## Ag<sub>5</sub>Sn (space group R32, #155)
DFT-HSE06 results
electronic density of states near the Fermi level (within about 0.4 eV): 0.250 states/eV per atom

## beta′-MoO<sub>3</sub>, Te replacing Mo (site 1 of 2), 1 in 8
DFT-HSE06 results
remark: doubtful: the cell isn't fully relaxed
substitutional energy: 5.1 eV

## SSe<sub>2</sub>Zn<sub>3</sub> (space group I-4m2, #119)
DFT-r2SCAN results
computed band gap: 2.1 eV

## (10-10)-oriented MgPb<sub>3</sub>S<sub>2</sub>Se<sub>2</sub> surface (space group R-3m, #166), 4.7 Å film
DFT (LDA) results
E<sub>vac</sub> − E<sub>VBM</sub>: 5.1 eV

## MoV<sub>4</sub>Zr (space group F-43m, #216)
DFT-HSE06 results
electronic density of states near the Fermi level (within about 0.4 eV): 0.965 states/eV per atom

## Al<sub>4</sub>Co<sub>2</sub>TaTi (space group P4mm, #99)
DFT-r2SCAN results
average volume per atom: 14 Å³/atom

## Ni<sub>4</sub>Sb<sub>2</sub>Y (space group P4<sub>2</sub>/mnm, #136)
DFT-HSE06 results
electronic density of states near the Fermi level (within about 0.4 eV): 0.496 states/eV per atom

## Co<sub>2</sub>PdPt (space group P4/nmm, #129)
DFT-PBEsol results
bulk elastic modulus: 235 GPa

## Ni<sub>2</sub>Sn (space group P6<sub>3</sub>/mmc, #194), Pd replacing Ni (11-fold site), 1 in 24
PET-OMat-S (machine-learned potential) results
substitutional energy: -0.1 eV

## (10-11)-oriented Au<sub>2</sub>Sn<sub>3</sub> surface (space group R-3c, #167), 11.7 Å film
DFT-HSE06 results
vacuum work function: 4.5 eV

## (110)-oriented AuCa<sub>2</sub>Mg surface (space group P4/mmm, #123), 10.2 Å film
DFT-r2SCAN results
surface energy: 0.6 J m-2

## Ni3Al8 (space group C2/m), neutral Al vacancy (site 4 of 4), 33-atom cell
DFT-PBEsol results
average nearest-neighbor outward relaxation at the defect site: -0.089 angstrom
largest displacement of a host atom: 1.213 angstrom

## MnPt<sub>6</sub>Ti<sub>5</sub> (space group Immm, #71)
BEEF-vdW results
electronic density of states near the Fermi level (within about 0.4 eV): 0.954 states/eV per atom
spin polarization ratio near the Fermi energy: -8.11 %
largest local magnetic moment (spin contribution): 3.467 μB

## (110)-oriented Cl<sub>6</sub>Cs<sub>2</sub>Os surface (space group Fm-3m, #225), 10.8 Å film
AM05 results
electronic density of states near the Fermi level (within about 0.2 eV): 0.795 states/eV per atom
spin polarization ratio near the Fermi energy: -99.98 %
largest local magnetic moment (spin contribution): 1.423 μB

## Ba<sub>3</sub>O<sub>8</sub>Ta<sub>2</sub> (space group R-3m, #166), W replacing Ta, 1 in 4
DFT-r2SCAN results
remark: doubtful
largest local magnetic moment (spin contribution): 0.414 μB

## Hf<sub>3</sub>S<sub>3</sub>Se<sub>5</sub>Ti (space group Pm, #6)
PET-MAD-S 1.6+D3(BJ) (machine-learned potential) results
lowest optical-branch frequency at the BZ center (negative for an imaginary mode): -28.74 cm⁻¹